electron attachment to an isolated Mo(CF3)Cl5 molecule with dissociation into neutral MoCl5 and the CF3⁻ anion by B2GP-PLYP-D3(BJ)//ωB97X-D3(BJ) (remark: not checked against measurements) → 0 K thermochemical threshold energy -1.05 eV
gas-phase electron–AlH2(OSiH3) collision process yielding the AlH(OSiH3)⁺ fragment ion, a neutral H atom and 2 free electrons by r²SCAN-D4//ωB97X-D3(BJ) (remark: not checked against measurements) → 0 K thermochemical threshold energy 10.57 eV
gas-phase ion-pair formation e⁻ + TaCl4(acac) → TaCl3(acac)⁺ + Cl⁻ + e⁻, acac: acetylacetonato by B2GP-PLYP-D3(BJ)//ωB97X-D3(BJ) (remark: not checked against measurements) → 0 K thermochemical threshold energy 6.48 eV
gas-phase dissociative attachment (e + Ga(NH2) → NH2 + Ga⁻) by r²SCAN-D4//ωB97X-D3(BJ) (remark: not checked against measurements; an atom's spin-orbit lowering may be too small) → 0 K thermochemical threshold energy 3.15 eV
gas-phase dissociative electron attachment e⁻ + Mo(NtBu)2Me → Mo(NtBu)Me⁻ + NtBu by B2GP-PLYP-D3(BJ)//ωB97X-D3(BJ) (remark: not checked against measurements; spin-contaminated) → 0 K thermochemical threshold energy 4.48 eV
gas-phase dissociative ionization e⁻ + GaMe2(CH2SiMe3) → GaMe2 + CH2SiMe3⁺ (rearranged) + 2 e⁻ by ωB97M-V//ωB97X-D3(BJ) (remark: not checked against measurements) → 0 K thermochemical threshold energy 9.65 eV
gas-phase dissociative electron attachment e⁻ + SnH3(OMe) → SnH2(OMe) + H⁻ by PBE0-D3(BJ)//ωB97X-D3(BJ) (remark: not checked against measurements) → 0 K thermochemical threshold energy 2.42 eV
OH⁻ formation from gaseous MoCl(OH) by electron-induced ion-pair dissociation, leaving MoCl⁺ by CCSD(T)//ωB97X-D3(BJ) (remark: not checked against measurements) → 0 K thermochemical threshold energy 10.46 eV